First-principles data

compound, space group, functional, result
neptunium technetium germanide Np₂Tc₃Ge₄, P2₁/c, r2SCAN, magnetisation 0.49 T; spin polarisation at Fermi level 39 %
Cm₂SiI₂, P3̄m1, r2SCAN+rVV10, formation energy with spin-orbit coupling -1.155 eV/atom; states at Fermi level with spin-orbit coupling 0.13 per eV per atom
ZrPd2Au6, C2/m, r2SCAN, states at Fermi level with spin-orbit coupling 0.34 per eV per atom
LiO₇PV₂, P2₁, r2SCAN+U, other spins edge below the valence band top 1.49 eV; other spins edge above the conduction band bottom 0.89 eV